{"compound": "Sn7Nb4O24", "space_group": "P2/m, monoclinic", "method": "DFT-HSE06", "theoretical band gap [eV]": 3.76}
{"compound": "Ir5Zn3", "space_group": "P-6m2, hexagonal", "system": "no spin", "method": "DFT-r2SCAN", "volume [Å³ per atom]": 14.0}
{"compound": "PtGaSi", "space_group": "P4/nmm, tetragonal", "system": "(201) surface", "method": "DFT-r2SCAN", "surface energy [J/m²]": 1.09}
{"compound": "Cs2Ag2PtTe3", "space_group": "P21/m", "method": "DFT-r2SCAN", "density [g/cm³]": 6.63, "energy above competing phases [meV/atom]": 100, "cohesive energy [eV/atom]": 3.06, "states at Fermi level [per eV per atom]": 0.28}
{"compound": "Na3CdSbO5", "space_group": "P-1, triclinic", "method": "DFT-HSE06", "theoretical band gap [eV]": 3.49}
{"compound": "barium hexaboride", "space_group": "Pm-3m, cubic", "method": "DFT-HSE06", "theoretical least direct gap [eV]": 0.36, "theoretical band gap with spin-orbit coupling [eV]": 0.36}
{"compound": "Rb3Ba5TiNb2VO15(O2)", "space_group": "P1, triclinic", "method": "DFT-r2SCAN", "hole self-trapping energy [eV]": 1.29, "depth of the self-trapped hole's level [eV]": 2.59}
{"compound": "Ba2CuTa3O10", "space_group": "P4/mmm, tetragonal", "method": "DFT-HSE06", "theoretical least direct gap [eV]": 2.33}
{"compound": "gallium nitride", "space_group": "Pm-3n, cubic", "method": "DFT-HSE06", "theoretical band gap [eV]": 2.80, "measured": "GaN (wurtzite, P63mc): band gap 3.44 eV (300 K)"}
{"compound": "YZr4O9", "space_group": "P1", "method": "r²SCAN+rVV10", "bulk modulus [GPa]": 198}
{"compound": "yttrium orthoaluminate perovskite", "system": "(010) surface", "method": "G₀W₀@r²SCAN, with the vacuum from r²SCAN", "remark": "about 0.3 eV less on a face of like energy", "ionisation energy by G0W0 at the most stable face [eV]": 8.54, "electron affinity by G0W0 at the most stable face [eV]": 0.17}
{"compound": "CsAlTaSi2N5", "space_group": "P3, trigonal", "method": "r²SCAN+rVV10", "magnetic moment [μB per atom]": 0.00}
{"compound": "CaBi2MgCdI2Br10", "space_group": "C2, monoclinic", "system": "gap: G0W0, wavelength: 589, thickness: 500", "method": "r²SCAN with spin-orbit coupling, by independent particles and with the shift to G0W0's gap", "spread of the onset of absorption between polarisations with spin-orbit coupling [eV]": 0.00, "absorption coefficient at 589 nm with spin-orbit coupling [per μm]": 0, "limiting solar efficiency of a film 500 nm thick with spin-orbit coupling [%]": 1.9, "electronic permittivity by independent particles with spin-orbit coupling": 4.25, "Abbe number with spin-orbit coupling": 11.4}
{"compound": "Cu2ZnSiTe4", "space_group": "Pmn21", "method": "r²SCAN+rVV10", "shear modulus [GPa]": 28, "Young's modulus [GPa]": 73}
{"compound": "Ba3OTe2", "space_group": "Pnma, orthorhombic", "method": "r²SCAN+rVV10", "bulk modulus [GPa]": 33}
{"compound": "Sc2TeSe2", "space_group": "Fddd", "method": "DFT-HSE06", "theoretical least direct gap [eV]": 0.74}
{"compound": "SnB3O6", "space_group": "P21/c", "method": "DFT-r2SCAN", "theoretical band gap [eV]": 3.33}
{"compound": "FeNi2Pd3", "space_group": "Cmmm, orthorhombic", "system": "(111) surface", "method": "DFT-r2SCAN", "work function [eV]": 4.48}
{"compound": "tungsten dinitride", "space_group": "P6_422, hexagonal", "system": "(10-10) surface", "method": "DFT-r2SCAN", "remark": "may be polar", "surface energy [J/m²]": 1.92}
{"compound": "SrTh3CN3", "space_group": "R3m, rhombohedral", "system": "(01-18) surface", "method": "RPBE", "adsorption energy of H by RPBE [eV]": -0.53}
{"compound": "MgMn6Sn4Si2", "space_group": "P6/mmm, hexagonal", "system": "elements: metals", "method": "DFT-r2SCAN", "energy of the cheapest swap of two unlike atoms [eV]": 0.91}
{"compound": "Sc2Nb2N5H", "space_group": "C2", "method": "DFT-r2SCAN", "shear modulus [GPa]": 144, "Young's modulus [GPa]": 351}
{"compound": "K3La2Cd4As3Se4", "space_group": "P-3m1", "system": "(01-14) surface", "method": "DFT-r2SCAN", "ionization energy [eV]": 3.61}
{"compound": "NaCoTiO4", "space_group": "P2_1/m, monoclinic", "system": "(011) surface, no spin", "method": "DFT-r2SCAN", "surface energy [J/m²]": 1.10}